According to r2SCAN+rVV10, Sn incorporated on the Bi sublattice in Cu2InBi2Se2O4 (space group I4/mmm) (1/8 substitution) has an energy of substitution of 0.05 eV. According to SevenNet-l3i5 (machine-learned potential), TiRu2Ni3Al4 (space group P4mm) has an incompressibility of 198 GPa. At the r²SCAN level, BaGeAs(11-20) surface (space group P-6m2) (slab thickness = 18.3 Å) shows a work function of 3.24 eV. At the SevenNet-l3i5 (machine-learned potential) level, ordered Hf0.5Zr1.5S3 (space group C2/m) shows an E_f of -1.61 eV per atom. At the r2SCAN+D4 level, a neutral vacancy on the Cl sublattice (6-fold site) in RbCuCl3 (space group I4/mmm) (40-site supercell) (remark: doubtful: the cells may be in different spin or electronic states, so their differences needn't come from the stated change) shows a calculated max. energy gap near E_F of 2.638 eV. According to r2SCAN+D3(BJ), neutral antisite Ta on the Pt sublattice (site 1 of 2) in TaSnPt2Se8 (space group Pm) (24-site supercell) has a mean outward NN displacement Δr around the defect of 0.073 Å and a displacement d_max of the most displaced host atom of 0.223 Å. At the HISS level, Zr3Ti2TaN6(010) surface (space group C2/m) (slab thickness = 14.0 Å) shows a work function of 2.62 eV. At the LDA level, Mg3Ge2(100) surface (space group P4_32_12) (slab thickness = 8.0 Å) (remark: doubtful: it includes the strain energy of another functional's geometry) shows a surface formation energy of 0.74 J/m2. At the r²SCAN level, Fe incorporated on the Co sublattice in Li2CoCrO4 (space group P2/m) (1/8 substitution) shows a calculated energy gap between occupied and unoccupied states of 0.000 eV. According to LDA, Bi incorporated on the W sublattice (next to 5 S and 1 Te) in a sheet of ordered WS1.5Te0.5 (1/12 substitution) has a calculated energy gap between occupied and unoccupied states of 0.000 eV. According to r²SCAN, IrCo2Al(110) surface (space group P4/mmm) (slab thickness = 7.4 Å) has a net magnetic moment μ of 1.01 Bohr magnetons per atom. At the HISS+SOC level, Pb4SnS3Se2(010) surface (space group Imm2) (slab thickness = 11.9 Å) shows an electron affinity of 3.50 eV. At the rVV10 level, a sheet of AuCoF6 (space group P-1) (2 layers) shows a net magnetic moment μ of 0.50 Bohr magnetons per atom. At the M11-L level, Ir incorporated on the Pd sublattice in merenskyite (PdTe2) (1/9 substitution) shows an electronic DOS in a window of about ±0.4 eV centered on the Fermi energy of 0.403 states/eV per atom. According to optB86b-vdW, 2H-TaS2 (space group P63/mmc) (remark: doubtful: the cell's symmetry or starting geometry may have kept it from a lower structure) has an electronic DOS in a window of about ±0.4 eV centered on the Fermi energy of 0.638 states/eV per atom. According to r2SCAN+rVV10, Cl substituting for Se (site 1 of 2) in Ge3Se2Te (space group P3m1) (1 in 8) has a lattice parameter along the a axis of 4.021 Å, a unit-cell edge length c of 10.55 Å, a mean distance between the dopant and its 3 nearest neighbours of 2.814 Å and a change in average atomic volume of 0.824 %. At the LDA level, neutral antisite Al on the As sublattice (site 5 of 7) in In3Ga3AlAs7 (space group P1) (supercell size: 28 atoms, reference: pure elements) (remark: doubtful: it includes the strain energy of another functional's geometry) shows a ΔE_f of 2.17 eV. At the HSE06 level, Cd incorporated on the Ag sublattice in Zr5AgSn3 (space group P6_3/mcm) (1/4 substitution) shows an electronic DOS in a window of about ±0.4 eV centered on the Fermi energy of 0.579 states/eV per atom. At the HSE06 level, neutral antisite Zn on the Sr sublattice in SrY3Zn4 (space group P4/mmm) (32-site supercell) shows an electronic DOS in a window of about ±0.4 eV centered on the Fermi energy of 0.599 states/eV per atom. According to r²SCAN, Zr2CoNiSi2 (space group Pmc2_1) has a ρ of 6.690 g/cm3, an average nearest-neighbor distance of 2.461 Å, a lattice parameter along the a axis of 3.802 Å, a unit cell dimension b of 7.190 Å, a unit-cell edge length c of 6.470 Å and an average distance d_avg from Co to the 4 nearest atoms of 2.368 Å. According to LDA, neutral interstitial C in ZrCo3Si2 (space group P6/mmm) (36-site supercell) has an electronic DOS in a window of about ±0.4 eV centered on the Fermi energy of 0.654 states/eV per atom. At the r²SCAN level, a (100) film of TiRhSi (about 12 Å thick, with Ta for the outermost Ti) shows a work function of 3.72 eV. According to HSE06, AlVO4 (space group F-43m) has an E_f of -2.79 eV per atom. At the AM05 level, a neutral Pb vacancy (site 2 of 3) in Pb6S5Te (space group P-3m1) (36-atom cell) (remark: doubtful: the moment doesn't fit the electron count, so bands are partly filled on this k-mesh) shows a total spin moment per cell of 1.503 μ_B and a largest local spin magnetic moment μ_spin of 0.080 μ_B.